Zn2SnO4 (P4122) with 12.5% of the Sn sites occupied by Mo (1.5×10²¹ cm⁻³) (periodically doped with neutral impurities, r2SCAN cell parameters from before doping, excluding SOC) was studied in LAK on r2SCAN geometries (remark: not checked against measurements), where its electron–dopant coupling strength (RMS matrix element × cell volume, Δk = 0.81 Å⁻¹, 1.69 eV from the CB edge) equals 38 eV Å³.
Within LAK on r2SCAN geometries, crystalline Si3Ge (P-4m2) with 1.9×10²⁰ cm⁻³ of C impurities at 1.56% Ge-site occupancy (ordered alloy supercell, periodic charge-neutral doping, pristine r2SCAN lattice constants, SOC not included) (remark: not checked against measurements) is found to have an electron–dopant coupling strength (RMS matrix element × cell volume, Δk = 0.40 Å⁻¹, 0.20 eV from the CB edge) of 14 eV Å³.
Within DFT-r2SCAN, Zn2SnO4 (P4122) with 6.25% of the Zn sites occupied by Hf (1.5×10²¹ cm⁻³) (charge-neutral periodic doping, site bonded to 6 oxygen atoms, cell fixed to the undoped r2SCAN lattice, dopant site symmetry 2, no spin-orbit interaction) (remark: not checked against measurements; another form is close in energy, and other methods may prefer it) is found to have an electron–dopant coupling strength (RMS matrix element × cell volume, Δk = 0.81 Å⁻¹, 1.69 eV from the CB edge) of 25 eV Å³.
Within LAK on r2SCAN geometries, InGaZnO4 (R3m) with Se on 11.1% of the Ga sites (1.4×10²¹ cm⁻³) (crystal with Ga and Zn in separate layers, periodic array of neutral dopants, at the undoped r2SCAN lattice, site symmetry m, no spin-orbit coupling) (remark: not checked against measurements; another form is close in energy, and other methods may prefer it) is found to have an electron–dopant coupling strength (RMS matrix element × cell volume, Δk = 0.73 Å⁻¹, 1.51 eV from the CB edge) of 100 eV Å³.